2H-MoTe2 in P63/mmc, Pd on Mo's site by r²SCAN+rVV10 with HSE06 band edges (remark: less sure for a partly filled d or f shell) → (0/+1) thermodynamic transition level above the valence band edge 0.51 eV, (0/+1) thermodynamic transition level below the conduction band edge 0.68 eV, (-1/0) thermodynamic transition level above the valence band edge 0.88 eV, (-1/0) thermodynamic transition level below the conduction band edge 0.31 eV